| formula | symmetry | case | method | remark | result | expt. |
|---|---|---|---|---|---|---|
| Fe2PtCo | Cmmm | - | SevenNet-0 (machine-learned potential) | without LO-TO splitting | highest Γ-point phonon frequency 216 1/cm | - |
| tetragonal PbSnO$_2$Se | No. 107 | at the lattice parameters of PbSnO$_2$S | GGA-PBEsol | - | electronic density of states near the Fermi level (within about 0.2 eV) 0.372 states/eV per atom | - |
| rhombohedral ordered MgZr$_{0.5}$Ti$_{0.5}$S$_3$ | No. 146 | -2% uniaxial strain parallel to [11$\bar{2}$0] | PET-OMAD-S (machine-learned potential) | without LO-TO splitting | highest Γ-point phonon frequency 355 1/cm | - |
| orthorhombic Pb$_2$TiRuO$_6$ | No. 25 | at the lattice parameters of Ba$_2$TiRuO$_6$ | LDA | - | electronic density of states near the Fermi level (within about 0.2 eV) 0.407 states/eV per atom | - |
| hexagonal FeSe (iron(II) selenide) | No. 194 | - | rev-vdW-DF2 | - | ΔE$_f$ -0.12 eV per atom | formation enthalpy = -75 kJ/mol (NiAs type, 298 K) |
| cubic HfSi$_2$ (hafnium disilicide) | No. 225 | - | GGA-PBEsol | - | ΔE$_f$ 0.20 eV per atom | - |
| monoclinic RhCoNi$_2$ | No. 12 | - | SevenNet-l3i5 (machine-learned potential) | - | lowest optical-branch frequency at the BZ center (negative for an imaginary mode) 106.5 1/cm | - |
| monoclinic ordered In$_{0.25}$Ga$_{0.75}$Se | No. 8 | +1.6% equibiaxial strain in (100), other strain components zero | HSE06@PBE | - | calculated band-gap energy 1.09 eV | - |